Calculated properties

In0.6875Ga0.3125As/In0.375Ga0.625As on In0.625Al0.375As(001) / HSE06+SOC / conduction band step from In0.6875Ga0.3125As to In0.375Ga0.625As: 0.0992 eV / valence band step from In0.375Ga0.625As to In0.6875Ga0.3125As: -0.0548 eV / computed band gap E_g of In0.6875Ga0.3125As: 0.464 eV / computed band gap E_g of In0.375Ga0.625As: 0.508 eV